Within DFT-r2SCAN, RuAl2Si (space group P6_3/mmc) is found to have a V/N of 14.7 Å³/atom.

Mg2NbN3 (space group C2/c) was studied in DFT-r2SCAN, where its V/N equals 10.3 Å³/atom.

Cu3Si3B2 (space group P-1) was studied in DFT-r2SCAN, where its V/N equals 12.8 Å³/atom.

Ba2CuInS4 (space group P-4m2) was studied in DFT-r2SCAN, where its V/N equals 30.4 Å³/atom.

La4NiSb5 (space group Pmm2) was studied in r2SCAN+rVV10, where its V/N equals 30.7 Å³/atom.

Na5V3F14 (space group P4/mnc) was studied in r2SCAN+U, where its V/N equals 12.5 Å³/atom.

ZrAg3Si (space group Cmcm) was studied in DFT-r2SCAN, where its V/N equals 17.6 Å³/atom.

GdZrO4 (space group P1) was studied in DFT-r2SCAN, where its V/N equals 13.8 Å³/atom.

Cu2CoScO5 (space group Pc) was studied in r2SCAN+U, where its V/N equals 10.8 Å³/atom.

NaLaAu2As2 (space group Pnnm) was studied in r2SCAN+rVV10, where its V/N equals 22.7 Å³/atom.

Within r2SCAN+rVV10, Ru2Pd3Sb5 (space group P63/mmc) (no spin) is found to have a V/N of 19.7 Å³/atom.

Within r2SCAN+U, CaNiScO4 (space group C2/c) is found to have a V/N of 13.0 Å³/atom.

Within DFT-r2SCAN, VWN3 (space group Cmcm) is found to have a V/N of 10.3 Å³/atom.

AgMnSbO4F2 (space group Immm) was studied in r2SCAN+U+rVV10, where its V/N equals 15.6 Å³/atom.

Within DFT-r2SCAN, CuSi2N3 (space group Imm2) is found to have a V/N of 9.7 Å³/atom.

Cd2MnO4 (space group Pbam) was studied in r2SCAN+U, where its V/N equals 11.5 Å³/atom.